First-principles data

Pt2In3 (P-3m1) by r²SCAN → calculated density 12.13 g/cm3, energy above the lowest-energy combination of other phases 14 meV/atom, E_coh 4.31 eV atom⁻¹, N(EF) 0.20 per eV per atom
Li2FeAlO4 (Pc) by r²SCAN+U → volume 10.6 A^3/atom